1. VMnNiGa in F-43m: LDA (remark: doubtful: it includes the strain energy of another functional's geometry) energy of mixing from VMn2Ga and VNi2Ga in the Fm-3m structure -91.83 meV/atom